First-principles data

## YAgAu4 (space group F-43m)
hybrid DFT (HSE06) results
calculated band gap Eg: 0.00 eV

## Sc₂Ni₂Ga (space group Cmmm)
DFT (r2SCAN) results
ε1 at 633 nm: -4.1
Im(ε) at 633 nm: 16